Relaxed structures from a DFT study of Al at the coincidence interface of Ir(111) with two sheets of graphene

They can include metastable forms and reference structures, such as a clean host or a free molecule. Learned potentials proposed many of the starting structures, and made any amorphous part.

A periodic cell (AlC64Ir77), relaxed in r2SCAN+rVV10 with the first 45 atoms held:
142
Lattice="9.4881 2.3477 0 -6.7772 7.0431 0 0 0 21.2201" pbc="T T T"
C 3.05 2.923 15.639
C 5.421 3.511 15.639
C 4.066 3.901 15.63
C 3.727 5.27 15.639
C 1.017 0.967 15.684
C 3.389 1.554 15.655
C 5.76 2.142 15.655
C 0.678 2.336 15.676
C -0.678 2.728 15.681
C 8.132 2.728 15.684
C 1.695 3.314 15.655
C -1.017 4.097 15.677
C 7.792 4.097 15.676
C -2.373 4.488 15.678
C 6.437 4.489 15.655
C 1.356 4.683 15.658
C 0 5.075 15.678
C 2.372 5.661 15.655
C -2.712 5.858 15.677
C 6.098 5.858 15.658
C -4.067 6.249 15.681
C 4.743 6.248 15.655
C -0.339 6.445 15.677
C -1.695 6.837 15.678
C 2.033 7.031 15.676
C 0.677 7.423 15.681
C -4.405 7.619 15.676
C 4.404 7.618 15.676
C 3.049 8.009 15.684
C -2.033 8.207 15.658
C 0.338 8.793 15.676
C 2.71 9.379 15.696
Ir -1.356 2.334 19.129
Ir 1.353 2.339 19.13
Ir 4.063 2.337 19.133
Ir 6.775 2.333 19.13
Ir -2.71 4.682 19.129
Ir 0 4.686 19.129
Ir 2.712 4.686 19.133
Ir 5.422 4.681 19.133
Ir -4.069 7.033 19.129
Ir -1.358 7.031 19.129
Ir 1.357 7.033 19.129
Ir 4.069 7.032 19.13
Ir 2.71 9.379 19.128
Ir -0.001 1.556 0.077
Ir 2.709 1.556 0.08
Ir 5.419 1.554 0.08
Ir -1.356 3.903 0.084
Ir 1.352 3.901 0.077
Ir 4.066 3.902 0.081
Ir 6.776 3.904 0.078
Ir -5.42 6.25 0.087
Ir -2.71 6.25 0.076
Ir 2.707 6.249 0.086
Ir 5.422 6.25 0.076
Ir -0.002 6.25 0.076
Ir 1.354 8.602 0.087
Ir 1.353 0.776 2.281
Ir -2.708 3.122 2.283
Ir -0.004 3.122 2.284
Ir 2.709 3.12 2.281
Ir 5.423 3.121 2.281
Ir 8.132 3.115 2.277
Ir -4.071 5.471 2.276
Ir -1.356 5.465 2.283
Ir 1.359 5.47 2.276
Ir 4.07 5.468 2.28
Ir -2.711 7.814 2.282
Ir -0.003 7.812 2.281
Ir 2.711 7.816 2.28
Ir -1.357 2.339 4.511
Ir 1.344 2.341 4.511
Ir 4.066 2.336 4.51
Ir 6.776 2.335 4.509
Ir -2.707 4.684 4.511
Ir -0.003 4.681 4.511
Ir 2.712 4.685 4.508
Ir 5.431 4.691 4.51
Ir -4.068 7.032 4.509
Ir -1.355 7.02 4.512
Ir 1.354 7.034 4.507
Ir 4.065 7.03 4.507
Ir 2.713 9.378 4.507
Ir 5.416 1.539 6.708
Ir -0.018 1.555 6.708
Ir 2.701 1.565 6.708
Al -1.356 3.902 6.733
Ir 1.345 3.891 6.71
Ir 4.082 3.905 6.707
Ir 6.774 3.918 6.71
Ir -5.413 6.238 6.699
Ir -2.696 6.244 6.712
Ir 0.007 6.232 6.71
Ir 2.698 6.246 6.7
Ir 5.432 6.263 6.708
Ir 1.36 8.608 6.7
Ir 1.354 0.763 8.864
Ir -2.692 3.138 8.862
Ir -0.022 3.127 8.859
Ir 2.724 3.125 8.873
Ir 5.422 3.109 8.873
Ir 8.129 3.137 8.87
Ir -1.349 5.445 8.863
Ir -4.054 5.461 8.874
Ir 1.343 5.457 8.875
Ir 4.058 5.47 8.868
Ir -2.724 7.821 8.874
Ir 0.003 7.822 8.866
Ir 2.707 7.816 8.861
C 2.408 0.638 12.338
C 4.781 1.225 12.311
C -1.657 1.81 12.347
C 7.155 1.811 12.342
C 2.069 2.007 12.331
C 0.714 2.398 12.345
C 4.443 2.594 12.304
C 3.086 2.985 12.305
C -1.996 3.18 12.329
C 6.816 3.18 12.334
C -3.351 3.572 12.317
C 5.46 3.572 12.305
C 0.376 3.768 12.329
C -0.979 4.158 12.329
C 2.748 4.355 12.308
C 1.393 4.746 12.318
C -3.69 4.943 12.323
C 5.121 4.942 12.306
C -5.046 5.334 12.341
C 3.765 5.334 12.305
C -1.318 5.529 12.316
C -2.674 5.92 12.322
C 1.055 6.116 12.325
C -0.301 6.507 12.323
C 3.427 6.704 12.332
C 2.072 7.095 12.342
C -3.013 7.29 12.319
C -0.639 7.876 12.32
C 0.037 0.051 12.369
C -0.302 1.42 12.362
C -5.385 6.703 12.357
C 1.733 8.464 12.36

A periodic cell (AlC64Ir77), relaxed in r2SCAN+rVV10 with the first 45 atoms held:
142
Lattice="9.4881 2.3477 0 -6.7772 7.0431 0 0 0 21.2201" pbc="T T T"
C 3.05 2.923 15.639
C 5.421 3.511 15.639
C 4.066 3.901 15.63
C 3.727 5.27 15.639
C 1.017 0.967 15.684
C 3.389 1.554 15.655
C 5.76 2.142 15.655
C 0.678 2.336 15.676
C -0.678 2.728 15.681
C 8.132 2.728 15.684
C 1.695 3.314 15.655
C -1.017 4.097 15.677
C 7.792 4.097 15.676
C -2.373 4.488 15.678
C 6.437 4.489 15.655
C 1.356 4.683 15.658
C 0 5.075 15.678
C 2.372 5.661 15.655
C -2.712 5.858 15.677
C 6.098 5.858 15.658
C -4.067 6.249 15.681
C 4.743 6.248 15.655
C -0.339 6.445 15.677
C -1.695 6.837 15.678
C 2.033 7.031 15.676
C 0.677 7.423 15.681
C -4.405 7.619 15.676
C 4.404 7.618 15.676
C 3.049 8.009 15.684
C -2.033 8.207 15.658
C 0.338 8.793 15.676
C 2.71 9.379 15.696
Ir -1.356 2.334 19.129
Ir 1.353 2.339 19.13
Ir 4.063 2.337 19.133
Ir 6.775 2.333 19.13
Ir -2.71 4.682 19.129
Ir 0 4.686 19.129
Ir 2.712 4.686 19.133
Ir 5.422 4.681 19.133
Ir -4.069 7.033 19.129
Ir -1.358 7.031 19.129
Ir 1.357 7.033 19.129
Ir 4.069 7.032 19.13
Ir 2.71 9.379 19.128
Ir -0.001 1.554 0.08
Ir 2.709 1.557 0.085
Ir 5.419 1.554 0.085
Ir -1.356 3.902 0.078
Ir 1.355 3.904 0.077
Ir 4.067 3.901 0.086
Ir 6.777 3.9 0.077
Ir -5.423 6.251 0.079
Ir -2.714 6.251 0.076
Ir -0.001 6.251 0.078
Ir 2.71 6.251 0.079
Ir 5.421 6.251 0.079
Ir 1.355 8.598 0.079
Ir 1.353 0.772 2.28
Ir -2.711 3.121 2.277
Ir -0.001 3.12 2.278
Ir 2.71 3.127 2.285
Ir 5.428 3.116 2.286
Ir 8.134 3.12 2.28
Ir -4.068 5.466 2.279
Ir -1.355 5.467 2.277
Ir 1.354 5.469 2.279
Ir 4.067 5.469 2.278
Ir -2.718 7.811 2.285
Ir 0 7.813 2.279
Ir 2.71 7.815 2.287
Ir -1.357 2.334 4.507
Ir 1.352 2.331 4.507
Ir 4.065 2.337 4.511
Ir 6.767 2.342 4.492
Ir -2.712 4.685 4.507
Ir 0.001 4.684 4.507
Ir 2.71 4.673 4.492
Ir 5.418 4.689 4.506
Ir -4.057 7.036 4.492
Ir -1.349 7.032 4.506
Ir 1.355 7.032 4.51
Ir 4.065 7.031 4.51
Ir 2.711 9.378 4.51
Ir 0 1.538 6.717
Ir 2.712 1.553 6.704
Ir 5.421 1.554 6.704
Ir -1.355 3.901 6.709
Ir 1.362 3.901 6.697
Ir 4.067 3.9 6.704
Ir 6.774 3.896 6.695
Ir -5.431 6.239 6.717
Ir -2.713 6.253 6.696
Ir 0.013 6.257 6.717
Ir 2.71 6.26 6.718
Ir 5.409 6.255 6.717
Ir 1.366 8.591 6.718
Ir 1.363 0.792 8.874
Ir -2.72 3.111 8.883
Ir 0.016 3.112 8.882
Ir 2.7 3.132 8.875
Ir 5.443 3.125 8.875
Ir 8.134 3.15 8.871
Ir -4.043 5.449 8.874
Ir 4.082 5.446 8.88
Ir -1.358 5.482 8.885
Ir 1.329 5.454 8.874
Ir -2.719 7.791 8.875
Ir -0.029 7.81 8.879
Al 2.707 7.813 8.952
C 4.767 1.18 12.335
C 4.428 2.549 12.328
C 3.071 2.941 12.328
C -2.01 3.136 12.343
C -3.366 3.528 12.335
C 5.445 3.527 12.328
C 0.361 3.723 12.344
C -0.994 4.114 12.342
C 2.733 4.311 12.33
C 1.378 4.701 12.337
C -3.704 4.898 12.342
C 5.106 4.897 12.329
C 3.75 5.289 12.329
C -1.333 5.484 12.332
C -2.689 5.876 12.341
C 1.039 6.071 12.345
C -0.316 6.463 12.344
C -3.028 7.246 12.341
C -0.654 7.832 12.343
C 0.023 0.007 12.389
C 2.394 0.594 12.36
C -0.317 1.376 12.379
C -1.672 1.766 12.363
C 7.139 1.767 12.363
C 2.055 1.963 12.353
C 0.699 2.353 12.362
C 6.801 3.136 12.354
C -5.06 5.29 12.362
C -5.399 6.659 12.378
C 3.412 6.659 12.355
C 2.056 7.05 12.366
C 1.718 8.419 12.381

A periodic cell (AlC64Ir77), relaxed in r2SCAN+rVV10 with the first 45 atoms held:
142
Lattice="9.4881 2.3477 0 -6.7772 7.0431 0 0 0 21.2201" pbc="T T T"
C 3.05 2.923 15.639
C 5.421 3.511 15.639
C 4.066 3.901 15.63
C 3.727 5.27 15.639
C 1.017 0.967 15.684
C 3.389 1.554 15.655
C 5.76 2.142 15.655
C 0.678 2.336 15.676
C -0.678 2.728 15.681
C 8.132 2.728 15.684
C 1.695 3.314 15.655
C -1.017 4.097 15.677
C 7.792 4.097 15.676
C -2.373 4.488 15.678
C 6.437 4.489 15.655
C 1.356 4.683 15.658
C 0 5.075 15.678
C 2.372 5.661 15.655
C -2.712 5.858 15.677
C 6.098 5.858 15.658
C -4.067 6.249 15.681
C 4.743 6.248 15.655
C -0.339 6.445 15.677
C -1.695 6.837 15.678
C 2.033 7.031 15.676
C 0.677 7.423 15.681
C -4.405 7.619 15.676
C 4.404 7.618 15.676
C 3.049 8.009 15.684
C -2.033 8.207 15.658
C 0.338 8.793 15.676
C 2.71 9.379 15.696
Ir -1.356 2.334 19.129
Ir 1.353 2.339 19.13
Ir 4.063 2.337 19.133
Ir 6.775 2.333 19.13
Ir -2.71 4.682 19.129
Ir 0 4.686 19.129
Ir 2.712 4.686 19.133
Ir 5.422 4.681 19.133
Ir -4.069 7.033 19.129
Ir -1.358 7.031 19.129
Ir 1.357 7.033 19.129
Ir 4.069 7.032 19.13
Ir 2.71 9.379 19.128
Ir -0.001 1.554 0.079
Ir 2.708 1.554 0.079
Ir 5.42 1.554 0.078
Ir -1.357 3.902 0.077
Ir 1.354 3.903 0.079
Ir 4.063 3.903 0.078
Ir 6.777 3.902 0.079
Ir -5.422 6.249 0.085
Ir -2.713 6.248 0.076
Ir 5.418 6.25 0.084
Ir -0.001 6.25 0.078
Ir 2.71 6.253 0.085
Ir 1.356 8.599 0.077
Ir 1.355 0.773 2.279
Ir -2.711 3.118 2.278
Ir -0.001 3.119 2.286
Ir 2.709 3.118 2.279
Ir 5.422 3.119 2.277
Ir 8.131 3.121 2.279
Ir -4.061 5.463 2.285
Ir -1.354 5.467 2.278
Ir 1.352 5.468 2.278
Ir 4.059 5.463 2.285
Ir -2.712 7.815 2.277
Ir -0.001 7.814 2.277
Ir 2.709 7.822 2.286
Ir -1.356 2.336 4.509
Ir 1.353 2.335 4.509
Ir 4.064 2.336 4.506
Ir 6.778 2.335 4.507
Ir -2.722 4.689 4.491
Ir -0.001 4.683 4.51
Ir 2.719 4.688 4.491
Ir 5.427 4.683 4.505
Ir -4.071 7.036 4.506
Ir -1.358 7.029 4.507
Ir 1.351 7.025 4.507
Ir 4.065 7.031 4.511
Ir 2.709 9.368 4.493
Ir -0.002 1.565 6.717
Ir 2.699 1.56 6.716
Ir 5.42 1.552 6.708
Ir -1.345 3.895 6.718
Ir 1.345 3.892 6.718
Ir 4.063 3.904 6.694
Ir 6.789 3.908 6.715
Ir -5.423 6.245 6.703
Ir -2.715 6.242 6.695
Ir -0.001 6.233 6.718
Ir 2.71 6.247 6.705
Ir 5.419 6.247 6.704
Ir 1.359 8.595 6.696
Ir 1.373 0.747 8.874
Ir -2.739 3.113 8.878
Ir 2.738 3.099 8.873
Ir 5.42 3.135 8.883
Ir 8.109 3.108 8.87
Ir 4.055 5.443 8.876
Ir -4.05 5.466 8.873
Ir -1.356 5.494 8.875
Ir 1.36 5.49 8.879
Ir -2.724 7.802 8.883
Ir 0.01 7.81 8.883
Ir 2.694 7.831 8.872
Al 0.003 3.119 8.954
C 4.471 2.517 12.329
C 3.115 2.908 12.334
C -1.967 3.103 12.345
C -3.323 3.495 12.332
C 5.488 3.495 12.328
C -0.952 4.082 12.346
C 2.777 4.278 12.331
C 1.421 4.669 12.338
C -3.662 4.866 12.338
C 5.149 4.865 12.326
C 3.793 5.257 12.325
C -1.29 5.452 12.331
C -2.646 5.844 12.339
C 1.083 6.039 12.34
C -0.272 6.43 12.339
C 3.455 6.627 12.347
C -2.985 7.213 12.341
C -0.611 7.799 12.339
C -1.968 8.191 12.335
C -0.274 1.342 12.381
C -1.629 1.733 12.363
C 2.098 1.93 12.359
C 0.743 2.321 12.37
C 6.844 3.103 12.352
C 0.404 3.69 12.352
C -5.018 5.257 12.355
C -5.356 6.626 12.375
C -6.712 7.016 12.386
C 2.1 7.017 12.355
C -4.341 7.604 12.363
C 1.761 8.386 12.372
C 0.405 8.777 12.358

A periodic cell (AlC64Ir77), relaxed in r2SCAN+rVV10 with the first 45 atoms held:
142
Lattice="9.4881 2.3477 0 -6.7772 7.0431 0 0 0 21.2201" pbc="T T T"
C 3.05 2.923 15.639
C 5.421 3.511 15.639
C 4.066 3.901 15.63
C 3.727 5.27 15.639
C 1.017 0.967 15.684
C 3.389 1.554 15.655
C 5.76 2.142 15.655
C 0.678 2.336 15.676
C -0.678 2.728 15.681
C 8.132 2.728 15.684
C 1.695 3.314 15.655
C -1.017 4.097 15.677
C 7.792 4.097 15.676
C -2.373 4.488 15.678
C 6.437 4.489 15.655
C 1.356 4.683 15.658
C 0 5.075 15.678
C 2.372 5.661 15.655
C -2.712 5.858 15.677
C 6.098 5.858 15.658
C -4.067 6.249 15.681
C 4.743 6.248 15.655
C -0.339 6.445 15.677
C -1.695 6.837 15.678
C 2.033 7.031 15.676
C 0.677 7.423 15.681
C -4.405 7.619 15.676
C 4.404 7.618 15.676
C 3.049 8.009 15.684
C -2.033 8.207 15.658
C 0.338 8.793 15.676
C 2.71 9.379 15.696
Ir -1.356 2.334 19.129
Ir 1.353 2.339 19.13
Ir 4.063 2.337 19.133
Ir 6.775 2.333 19.13
Ir -2.71 4.682 19.129
Ir 0 4.686 19.129
Ir 2.712 4.686 19.133
Ir 5.422 4.681 19.133
Ir -4.069 7.033 19.129
Ir -1.358 7.031 19.129
Ir 1.357 7.033 19.129
Ir 4.069 7.032 19.13
Ir 2.71 9.379 19.128
Ir -0.004 1.554 0.085
Ir 2.708 1.554 0.079
Ir 5.421 1.554 0.079
Ir -1.355 3.901 0.084
Ir 1.353 3.901 0.077
Ir 4.065 3.902 0.08
Ir 6.777 3.904 0.085
Ir -5.423 6.251 0.08
Ir -2.712 6.25 0.078
Ir -0.002 6.251 0.078
Ir 2.709 6.251 0.079
Ir 5.422 6.251 0.077
Ir 1.353 8.599 0.078
Ir 1.355 0.77 2.279
Ir -2.712 3.127 2.285
Ir 0.006 3.116 2.286
Ir 2.712 3.119 2.278
Ir 5.419 3.12 2.278
Ir 8.125 3.115 2.286
Ir -4.068 5.469 2.279
Ir -1.355 5.469 2.278
Ir 1.354 5.468 2.277
Ir 4.065 5.467 2.277
Ir -2.712 7.815 2.285
Ir -0.002 7.813 2.279
Ir 2.711 7.815 2.278
Ir -1.357 2.336 4.511
Ir 1.345 2.342 4.492
Ir 4.066 2.335 4.509
Ir 6.786 2.34 4.491
Ir -2.713 4.673 4.492
Ir -0.004 4.688 4.507
Ir 2.708 4.682 4.506
Ir 5.418 4.678 4.506
Ir -4.067 7.032 4.51
Ir -1.357 7.031 4.51
Ir 1.353 7.032 4.507
Ir 4.067 7.031 4.507
Ir 2.716 9.379 4.506
Ir 2.722 1.548 6.718
Ir 5.41 1.545 6.717
Ir -0.001 1.553 6.704
Ir -1.356 3.9 6.705
Ir 1.353 3.896 6.695
Ir 4.065 3.885 6.716
Ir 6.777 3.901 6.704
Ir 2.71 6.247 6.708
Ir 5.426 6.247 6.696
Ir -5.41 6.255 6.715
Ir -2.713 6.26 6.719
Ir -0.014 6.256 6.718
Ir 1.352 8.6 6.695
Ir 1.331 0.761 8.876
Ir -2.723 3.135 8.875
Ir 0.022 3.12 8.874
Ir 2.712 3.146 8.874
Ir 5.43 3.146 8.878
Ir 8.126 3.1 8.871
Ir -4.095 5.45 8.872
Ir -1.338 5.445 8.88
Ir 1.342 5.458 8.883
Ir 4.075 5.46 8.884
Ir 0.019 7.802 8.874
Ir 2.704 7.829 8.88
Al -2.711 7.811 8.958
C 4.783 1.194 12.346
C 4.444 2.564 12.335
C 3.087 2.955 12.334
C -1.994 3.15 12.343
C -3.35 3.542 12.335
C 5.461 3.542 12.331
C 0.377 3.737 12.344
C -0.978 4.128 12.343
C 2.749 4.325 12.33
C 1.394 4.716 12.336
C -3.689 4.912 12.343
C 5.122 4.912 12.329
C 3.766 5.303 12.328
C -1.317 5.498 12.335
C -2.673 5.89 12.346
C 1.056 6.086 12.344
C -0.299 6.476 12.346
C -0.638 7.846 12.348
C 0.038 0.021 12.387
C 2.409 0.608 12.367
C -0.301 1.389 12.378
C -1.656 1.78 12.361
C 7.156 1.781 12.364
C 2.07 1.977 12.358
C 0.715 2.368 12.363
C 6.817 3.15 12.355
C -5.045 5.304 12.36
C -5.384 6.673 12.378
C 3.428 6.673 12.351
C 2.073 7.064 12.36
C -3.012 7.26 12.352
C 1.734 8.433 12.377

A periodic cell (AlC64Ir77), relaxed in r2SCAN+rVV10 with the first 45 atoms held:
142
Lattice="9.4881 2.3477 0 -6.7772 7.0431 0 0 0 21.2201" pbc="T T T"
C 3.05 2.923 15.639
C 5.421 3.511 15.639
C 4.066 3.901 15.63
C 3.727 5.27 15.639
C 1.017 0.967 15.684
C 3.389 1.554 15.655
C 5.76 2.142 15.655
C 0.678 2.336 15.676
C -0.678 2.728 15.681
C 8.132 2.728 15.684
C 1.695 3.314 15.655
C -1.017 4.097 15.677
C 7.792 4.097 15.676
C -2.373 4.488 15.678
C 6.437 4.489 15.655
C 1.356 4.683 15.658
C 0 5.075 15.678
C 2.372 5.661 15.655
C -2.712 5.858 15.677
C 6.098 5.858 15.658
C -4.067 6.249 15.681
C 4.743 6.248 15.655
C -0.339 6.445 15.677
C -1.695 6.837 15.678
C 2.033 7.031 15.676
C 0.677 7.423 15.681
C -4.405 7.619 15.676
C 4.404 7.618 15.676
C 3.049 8.009 15.684
C -2.033 8.207 15.658
C 0.338 8.793 15.676
C 2.71 9.379 15.696
Ir -1.356 2.334 19.129
Ir 1.353 2.339 19.13
Ir 4.063 2.337 19.133
Ir 6.775 2.333 19.13
Ir -2.71 4.682 19.129
Ir 0 4.686 19.129
Ir 2.712 4.686 19.133
Ir 5.422 4.681 19.133
Ir -4.069 7.033 19.129
Ir -1.358 7.031 19.129
Ir 1.357 7.033 19.129
Ir 4.069 7.032 19.13
Ir 2.71 9.379 19.128
Ir -0.002 1.554 0.079
Ir 2.709 1.555 0.079
Ir 5.42 1.554 0.079
Ir -1.359 3.902 0.084
Ir 1.353 3.903 0.078
Ir 4.065 3.903 0.08
Ir 6.775 3.902 0.077
Ir -2.711 6.249 0.083
Ir -0.002 6.249 0.076
Ir -5.422 6.252 0.077
Ir 2.709 6.251 0.079
Ir 5.421 6.253 0.084
Ir 1.354 8.598 0.079
Ir 1.353 0.774 2.279
Ir -2.719 3.116 2.285
Ir 0 3.118 2.278
Ir 2.709 3.12 2.285
Ir 5.42 3.118 2.278
Ir 8.132 3.12 2.278
Ir -4.068 5.475 2.285
Ir -1.35 5.464 2.285
Ir 1.356 5.468 2.278
Ir 4.063 5.468 2.278
Ir -2.711 7.817 2.278
Ir -0.001 7.816 2.277
Ir 2.709 7.815 2.278
Ir -1.351 2.336 4.505
Ir 1.355 2.337 4.509
Ir 4.064 2.336 4.508
Ir 6.775 2.337 4.506
Ir -2.713 4.684 4.511
Ir -0.011 4.69 4.491
Ir 2.71 4.683 4.508
Ir 5.43 4.688 4.49
Ir -4.069 7.021 4.492
Ir -1.361 7.036 4.506
Ir 1.352 7.03 4.507
Ir 4.062 7.026 4.506
Ir 2.711 9.379 4.507
Ir 0.012 1.561 6.715
Ir 2.709 1.566 6.717
Ir 5.407 1.561 6.716
Ir -1.357 3.901 6.704
Ir 1.366 3.896 6.717
Ir 4.055 3.893 6.717
Ir 6.773 3.906 6.694
Ir -5.418 6.247 6.695
Ir -2.712 6.247 6.704
Ir -0.004 6.244 6.695
Ir 2.709 6.233 6.716
Ir 5.421 6.247 6.704
Ir 1.353 8.596 6.707
Ir 1.331 0.756 8.869
Ir -2.719 3.099 8.874
Ir -0.024 3.112 8.877
Ir 5.445 3.106 8.873
Ir 8.13 3.137 8.879
Ir -4.082 5.48 8.874
Ir -1.337 5.47 8.875
Ir 1.353 5.496 8.873
Ir 4.07 5.49 8.878
Ir -2.694 7.791 8.878
Ir -0.015 7.808 8.882
Ir 2.719 7.809 8.879
Al 2.711 3.117 8.956
C 4.751 1.201 12.34
C 4.412 2.57 12.338
C 3.056 2.962 12.342
C -2.027 3.157 12.344
C -3.382 3.549 12.335
C 5.429 3.549 12.335
C 0.345 3.744 12.347
C -1.011 4.135 12.342
C 2.717 4.332 12.337
C 1.361 4.723 12.339
C -3.721 4.919 12.34
C 5.09 4.919 12.333
C 3.735 5.311 12.332
C -1.349 5.506 12.331
C -2.705 5.897 12.34
C 1.024 6.093 12.343
C -0.332 6.484 12.342
C -3.044 7.267 12.344
C -0.67 7.853 12.345
C 0.006 0.028 12.386
C 2.377 0.615 12.363
C -0.333 1.396 12.379
C -1.688 1.787 12.363
C 7.124 1.788 12.363
C 2.038 1.984 12.36
C 0.683 2.375 12.366
C 6.785 3.157 12.356
C -5.077 5.311 12.358
C -5.416 6.68 12.375
C 3.396 6.681 12.352
C 2.041 7.071 12.36
C 1.702 8.44 12.376

A slab (AlC64Ir77), relaxed in r2SCAN+rVV10 with the first 45 atoms held:
142
Lattice="9.4881 2.3477 0 -6.7772 7.0431 0 0 0 30.78" pbc="T T F"
C 3.389 1.554 9.831
C 5.76 2.142 9.831
C 3.05 2.923 9.815
C 1.695 3.314 9.831
C 5.421 3.511 9.815
C 4.066 3.901 9.806
C 6.437 4.489 9.831
C 1.356 4.683 9.834
C 3.727 5.27 9.815
C 2.372 5.661 9.831
C 6.098 5.858 9.834
C 4.743 6.248 9.831
C -2.033 8.207 9.834
C 1.017 0.967 9.86
C 0.678 2.336 9.852
C -0.678 2.728 9.856
C 8.132 2.728 9.86
C -1.017 4.097 9.853
C 7.792 4.097 9.852
C -2.373 4.488 9.854
C 0 5.075 9.854
C -2.712 5.858 9.853
C -4.067 6.249 9.856
C -0.339 6.445 9.853
C -1.695 6.837 9.854
C 2.033 7.031 9.852
C 0.677 7.423 9.856
C -4.405 7.619 9.852
C 4.404 7.618 9.852
C 3.049 8.009 9.86
C 0.338 8.793 9.852
C 2.71 9.379 9.871
Ir -1.356 2.334 13.305
Ir 1.353 2.339 13.306
Ir 4.063 2.337 13.309
Ir 6.775 2.333 13.306
Ir -2.71 4.682 13.305
Ir 0 4.686 13.305
Ir 2.712 4.686 13.309
Ir 5.422 4.681 13.309
Ir -4.069 7.033 13.305
Ir -1.358 7.031 13.305
Ir 1.357 7.033 13.305
Ir 4.069 7.032 13.306
Ir 2.71 9.379 13.304
C -0.367 1.339 6.483
C 2.005 1.926 6.479
C 0.649 2.317 6.481
C 4.377 2.513 6.476
C 3.021 2.904 6.476
C -2.062 3.1 6.481
C 6.749 3.1 6.479
C 5.393 3.491 6.476
C 0.31 3.687 6.481
C -1.045 4.078 6.482
C 7.765 4.078 6.481
C 2.682 4.274 6.476
C 1.327 4.665 6.479
C -3.756 4.86 6.48
C 5.054 4.86 6.475
C 3.699 5.252 6.476
C -1.384 5.447 6.482
C -2.739 5.838 6.482
C 6.071 5.838 6.479
C 0.988 6.034 6.481
C -0.367 6.425 6.482
C -5.45 6.621 6.483
C 3.36 6.621 6.479
C 2.005 7.012 6.481
C -3.078 7.208 6.481
C -4.434 7.599 6.481
C 4.377 7.599 6.481
C -0.706 7.795 6.481
C -2.062 8.186 6.479
C 1.666 8.382 6.483
C 0.31 8.773 6.481
C 2.682 9.36 6.484
Ir 0 1.554 15.476
Ir 2.711 1.557 15.481
Ir 5.42 1.554 15.481
Ir -1.355 3.902 15.474
Ir 1.357 3.904 15.473
Ir 4.069 3.901 15.483
Ir 6.779 3.9 15.474
Ir -5.422 6.25 15.475
Ir -2.712 6.251 15.472
Ir 0.001 6.251 15.475
Ir 2.712 6.251 15.476
Ir 5.422 6.25 15.475
Ir 1.356 8.598 15.476
Ir 1.353 0.773 17.676
Ir -2.711 3.121 17.674
Ir -0.001 3.12 17.674
Ir 2.711 3.128 17.683
Ir 5.429 3.116 17.683
Ir 8.135 3.12 17.676
Ir -4.067 5.467 17.676
Ir -1.355 5.468 17.674
Ir 1.354 5.47 17.676
Ir 4.067 5.47 17.676
Ir -2.718 7.812 17.683
Ir 0.001 7.814 17.676
Ir 2.711 7.816 17.684
Ir -1.355 2.336 19.904
Ir 1.353 2.331 19.904
Ir 4.068 2.337 19.908
Ir 6.77 2.342 19.89
Ir -2.711 4.686 19.904
Ir 0.002 4.685 19.904
Ir 2.711 4.675 19.89
Ir 5.419 4.69 19.903
Ir -4.056 7.037 19.89
Ir -1.348 7.033 19.903
Ir 1.357 7.033 19.907
Ir 4.067 7.032 19.907
Ir 2.713 9.379 19.908
Ir 0.001 1.539 22.116
Ir 2.712 1.555 22.102
Ir 5.422 1.555 22.103
Ir -1.355 3.902 22.107
Ir 1.361 3.903 22.093
Ir 4.067 3.902 22.104
Ir 6.775 3.898 22.094
Ir -5.433 6.241 22.12
Ir -2.713 6.255 22.095
Ir 0.014 6.258 22.116
Ir 2.71 6.264 22.12
Ir 5.408 6.258 22.116
Ir 1.369 8.592 22.119
Ir 1.365 0.799 24.276
Ir -2.72 3.111 24.279
Ir 0.015 3.115 24.279
Ir 2.699 3.138 24.27
Ir 5.443 3.124 24.27
Ir 8.135 3.15 24.271
Ir 4.086 5.449 24.277
Ir -4.04 5.452 24.271
Ir -1.357 5.482 24.279
Ir 1.33 5.455 24.27
Ir -2.717 7.797 24.27
Ir -0.026 7.81 24.276
Al 2.713 7.815 24.386
